{"formula": "La4PAsSb2", "sg": "P2/m", "xc": "PET-OMat-S (machine-learned potential)", "bulk modulus B [GPa]": 59}
{"formula": "Cu₃SnTe₄", "sg": "I-42m", "xc": "PET-OMAD-S (machine-learned potential)", "bulk modulus B [GPa]": 55}
{"formula": "MgHgGe2As3P", "sg": "P1", "xc": "DFT-PBEsol", "bulk modulus B [GPa]": 61}
{"formula": "Lu4NO3", "sg": "Pm-3m", "xc": "DFT-PBEsol", "bulk modulus B [GPa]": 173}
{"formula": "Cd₂ScBiO₆", "sg": "R3", "xc": "PBE0+SOC", "bulk modulus B [GPa]": 157}
{"formula": "Y2SiBr2", "sg": "R-3m", "xc": "rVV10", "bulk modulus B [GPa]": 30}
{"formula": "RhAu₂Zn₃", "sg": "P4/mmm", "xc": "MACE-MPA-0 (machine-learned potential)", "bulk modulus B [GPa]": 129}
{"formula": "SrSnZnSb₂", "sg": "Cmc2₁", "xc": "DFT-PBEsol", "bulk modulus B [GPa]": 41}
{"formula": "Zn₅S₂Se₂Te", "sg": "I-4m2", "xc": "Stillinger-Weber (force field)", "bulk modulus B [GPa]": 84}
{"formula": "In₅P₃As₂", "sg": "Imm2", "xc": "GFN1-xTB (tight binding)", "bulk modulus B [GPa]": 61}
{"formula": "PdCuO₂", "sg": "R-3m", "xc": "DFT (LDA)", "bulk modulus B [GPa]": 201}
{"formula": "BaMgAsH", "sg": "P4/nmm", "xc": "DFT-HSE06", "bulk modulus B [GPa]": 38}
{"formula": "MgAs₂O₆", "sg": "P-31m", "xc": "DFT-PBEsol", "bulk modulus B [GPa]": 141}
{"formula": "PtH₂Br₂", "sg": "Cmmm", "xc": "r²SCAN+D3(BJ)", "bulk modulus B [GPa]": 24}
{"formula": "Hf₂Ti₃VIn₂C₂", "sg": "Fmmm", "xc": "SevenNet-0 (machine-learned potential)", "bulk modulus B [GPa]": 154}
{"formula": "CaAs₂O₆", "sg": "P-31m", "xc": "DFT-PBEsol", "bulk modulus B [GPa]": 125}